Computed values

With r2SCAN, we obtain for an interstitial H2 molecule in amorphous InGaZnO4 (remark: a learned potential made the glass; not checked against measurements) a H2 migration barrier standard deviation (lowest single hop per site, over sites next to voids, defect charge 0) of 0.31 eV.